process e⁻ + SiF3(OSiH3) → SiF3⁻ + SiH3O (DEA, gas phase); r2SCAN-D4//ωB97X-D3(BJ) (remark: not checked against measurements); thermochemical threshold energy at 0 K: 3.70 eV
gas-phase RuCl2(CO)⁺ production via e⁻ + RuCl2(CO)2 → RuCl2(CO)⁺ + CO + 2e⁻; B2GP-PLYP-D3(BJ)//ωB97X-D3(BJ) (remark: not checked against measurements; a ground state's spin is unsure); thermochemical threshold energy at 0 K: 11.03 eV
appearance of I⁺ from gaseous SnFI3 under electron impact (co-products: SnFI2 + 2 e⁻); ωB97M-V//ωB97X-D3(BJ) (remark: not checked against measurements); thermochemical threshold energy at 0 K: 12.57 eV
the gas-phase dissociative ionization e⁻ + GaHEt2 → GaEt2 + H⁺ + 2 e⁻; PBE0-D3(BJ)//ωB97X-D3(BJ) (remark: not checked against measurements); thermochemical threshold energy at 0 K: 16.89 eV
gas-phase dissociative ionization e⁻ + AlMe(Me-amd) → Al(Me-amd)⁺ + CH3 + 2 e⁻, Me-amd: N,N'-dimethylacetamidinato; ωB97M-V//ωB97X-D3(BJ) (remark: not checked against measurements); thermochemical threshold energy at 0 K: 8.53 eV
gas-phase dissociative ionization e⁻ + Te(NMe2) → Te⁺ + NMe2 + 2 e⁻; r2SCAN-D4//ωB97X-D3(BJ) (remark: not checked against measurements); thermochemical threshold energy at 0 K: 10.81 eV
gas-phase dissociative ionization e⁻ + pyrrolidine → NC4H8 + H⁺ + 2 e⁻; CCSD(T)//ωB97X-D3(BJ); thermochemical threshold energy at 0 K: 17.47 eV
appearance of F⁺ from gaseous TaF2(NH2) under electron impact (co-products: TaF(NH2) + 2 e⁻); ωB97M-V//ωB97X-D3(BJ) (remark: not checked against measurements; a ground state's spin is unsure); thermochemical threshold energy at 0 K: 23.95 eV
gas-phase dissociative ionization e⁻ + GaH(NEtMe) → GaH⁺ + NEtMe + 2 e⁻; CCSD(T)//ωB97X-D3(BJ) (remark: not checked against measurements); thermochemical threshold energy at 0 K: 10.16 eV
gas-phase dissociative electron attachment e⁻ + BMe2(NMe3) → BMe2⁻ + NMe3; r2SCAN-D4//ωB97X-D3(BJ) (remark: not checked against measurements); thermochemical threshold energy at 0 K: 1.18 eV
gas-phase ion-pair formation e⁻ + SiMe2(OiPr) → SiMe2⁻ + OiPr⁺ (rearranged) + e⁻; CCSD(T)//ωB97X-D3(BJ) (remark: not checked against measurements); thermochemical threshold energy at 0 K: 9.08 eV
appearance of O⁺ from gaseous RuO2 under electron impact (co-products: RuO + 2 e⁻); CCSD(T)//ωB97X-D3(BJ) (remark: not checked against measurements; a large triples correction); thermochemical threshold energy at 0 K: 19.03 eV